Formula; Space group; System; Method; Remark; Result
In2BAlN4; No. 6; -; PBE; -; mean B-site bond distance (CN = 4) 1.769 Å
Zr2NbN3; P-3m1; -; PBE; -; "cell length a 3.212 Å; lattice parameter c 7.824 Å; density 7.536 g/cm^3; mean distance to the closest neighbouring atom 2.258 Å"
stannite-type Cu2ZnGeTe4; -; +1% biaxial strain parallel to (001); PBEsol; -; computed band gap 0.00 eV
HfNiSi4; No. 166; -; SCAN; doubtful: it includes the strain energy of another functional's geometry; ΔEf -0.33 eV atom⁻¹